Computed values

RPBE on r²SCAN+rVV10 geometries gives the WSi₂(001)/Pca2_1-ZrO₂(001)/WSi₂(001) junction in short circuit with Si termination of both electrodes (8 cation planes thick, tetragonal WSi2 strained to fit the film, abrupt single-domain model, polarization counted from cubic fluorite, polarized from bottom to top, with one O moved from the film's outermost layer into the electrode at the bottom interface, one per 53 Å², neutral cell) (remark: the same calculation in r2SCAN+rVV10 missed its lab check) an energy to move that O into the electrode of 3.53 eV.
RPBE on r²SCAN+rVV10 geometries predicts that a ferroelectric Pca2_1 Hf₀.₅Zr₀.₅O₂(001) film sandwiched between Au(111) electrodes under short-circuit conditions (8 cation planes thick, ordered alloy, fcc Au strained to fit the film, abrupt single-domain model, polarization counted from cubic fluorite, polarized from bottom to top, with one O moved from the film's outermost layer into the electrode at the bottom interface, one per 79 Å², neutral cell) (remark: the same calculation in r2SCAN+rVV10 missed its lab check; an electrode reconstructed; includes a change in the film far from the defect) has an energy to move that O into the electrode of 3.74 eV.
PBEsol on r²SCAN+rVV10 geometries gives a ferroelectric Pca2_1 Hf₀.₅Zr₀.₅O₂(001) film sandwiched between Ag(111) electrodes under short-circuit conditions (8 cation planes thick, ordered alloy, fcc Ag strained to fit the film, abrupt single-domain model, polarization counted from cubic fluorite, polarized from bottom to top, with one O moved from the film's outermost layer into the electrode at the top interface, one per 79 Å², neutral cell) (remark: the same calculation in r2SCAN+rVV10 missed its lab check; includes a change in the film far from the defect) an energy to move that O into the electrode of 4.11 eV.
PBEsol with a finer k-mesh on r²SCAN+rVV10 geometries gives the CoSi₂(001)/Pca2_1-HfO₂(001)/CoSi₂(001) junction in short circuit with Co termination of both electrodes (8 cation planes thick, fluorite-type CoSi2 strained to fit the film, abrupt single-domain model, polarization counted from cubic fluorite, polarized from bottom to top, with one O moved from the film's outermost layer into the electrode at the top interface, one per 52 Å², neutral cell) (remark: the same calculation in r2SCAN+rVV10 missed its lab check; the electrode is strained by up to 5.6%) an energy to move that O into the electrode of 3.22 eV.
LDA on r²SCAN+rVV10 geometries predicts that a ferroelectric Pca2_1 Hf₀.₅Zr₀.₅O₂(001) film sandwiched between Ru(0001) electrodes under short-circuit conditions (8 cation planes thick, ordered alloy, hcp Ru strained to fit the film, abrupt single-domain model, polarization counted from cubic fluorite, polarized from bottom to top, with one O moved from the film's outermost layer into the electrode at the top interface, one per 79 Å², neutral cell) (remark: the same calculation in r2SCAN+rVV10 missed its lab check; the electrode is strained by up to 5.9%) has an energy to move that O into the electrode of 3.27 eV.
LDA on r²SCAN+rVV10 geometries gives ferroelectric orthorhombic (Pca2_1) ZrO₂(001) sandwiched between IrAl(110) electrodes under short-circuit conditions (8 cation planes thick, CsCl-type IrAl strained to fit the film, abrupt single-domain model, polarization counted from cubic fluorite, polarized from bottom to top, with one O moved from the film's outermost layer into the electrode at the bottom interface, one per 80 Å², neutral cell) (remark: the same calculation in r2SCAN+rVV10 missed its lab check; an electrode reconstructed) an energy to move that O into the electrode of 2.14 eV.
PBEsol with a finer k-mesh on r²SCAN+rVV10 geometries gives a ferroelectric Pca2_1 Hf₀.₅Zr₀.₅O₂(001) film sandwiched between Ta(110) electrodes under short-circuit conditions (8 cation planes thick, ordered alloy, bcc Ta strained to fit the film, abrupt single-domain model, polarization counted from cubic fluorite, polarized from bottom to top, with one O moved from the film's outermost layer into the electrode at the top interface, one per 79 Å², neutral cell) (remark: the same calculation in r2SCAN+rVV10 missed its lab check) an energy to move that O into the electrode of 0.91 eV.